Computed values

C on Ga's site with added H near the interface of Si3N4 on the polar faces of GaN (depth 3.7 Å in the GaN, Ga-polar (0001) face against Si3N4, interface 1) was studied in r2SCAN (remark: one site in one model; not checked against measurements), where its Eb (positive = bound) vs. H_i at 4.9 Å depth in GaN, EF = E_CBM of GaN equals 2.98 eV.